Calculated properties

cubic tantalum [Im-3m], substitutional iron / RPBE on r²SCAN geometries / μ(Fe) 0.65 Bohr magnetons
NiSi [Pnma], added Fe atom, having taken the site of one Ni, which it pushed off / RPBE on r²SCAN geometries / μ(Fe) 0.25 Bohr magnetons